Within DFT-r2SCAN, BAs [F-43m] (in tension along [111], other stresses relaxed) (remark: this method missed its lab check) is found to have an ideal tensile strength σ$_{ideal}$ at the first Cauchy stress maximum of 28.2 GPa and a σ$_{ideal}$/E of 0.083. A periodically ordered alloy containing 1 Al_Ga per 4 Ga lattice sites in GaN [P6$_{3}$mc] (wurtzite structure, neutral Ga3AlN4 cell of symmetry P3m1, Al fills whole (0001) planes, in tension along [0001], other stresses relaxed) was studied in DFT-r2SCAN (remark: not checked against measurements; earlier instabilities weren't tested), where its ideal tensile strength σ$_{ideal}$ at the first Cauchy stress maximum equals 36.4 GPa, its nominal tensile strain at the stress maximum equals 14 % and its relative change in ideal tensile strength (ITS) compared with the undoped material equals 5.2 %. Within DFT-r2SCAN, Ir [Fm-3m] (in tension along [111], other stresses relaxed) (remark: this method missed its lab check; in r2SCAN an instability sets in before the peak) is found to have an ideal tensile strength σ$_{ideal}$ at the first Cauchy stress maximum of 50.3 GPa and a σ$_{ideal}$/E of 0.075. Within DFT-PBEsol, ZnO [P6$_{3}$mc] (wurtzite structure, in tension along [2-1-10], other stresses relaxed) (remark: the same calculation in r2SCAN missed its lab check) is found to have an ideal tensile strength σ$_{ideal}$ at the first Cauchy stress maximum of 16.1 GPa.